PBEsol gives an atomically thin sheet of SbSeCl (remark: doubtful) an electron affinity χ of 4.54 eV.